DFT results

Mn3Al4Si3 in Im-3m by r2SCAN → atomic volume 15 Å³ per atom